At the optB88-vdW//rev-vdW-DF2 level, CHOH on Ru(0001) with 3.9 preadsorbed O atoms per nm² (surface cell area 1.02 nm²) (remark: the same calculation in rev-vdW-DF2 missed its lab check on clean surfaces; an adsorbed state may be short-lived) shows an adsorption energy difference from the bare surface (positive if weaker) of -0.02 eV. At the RPBE//rev-vdW-DF2 level, HCO adsorbed on ethylbenzene-precovered Mo(110) (1.7 PhEt/nm²) (1.75 nm² cell, PhEt: ethylbenzene) (remark: the same calculation in rev-vdW-DF2 missed its lab check on clean surfaces; the search may have missed a lower arrangement of the layer; the clean surface's cell may differ in width) shows an adsorption energy difference from the bare surface (positive if weaker) of 0.08 eV.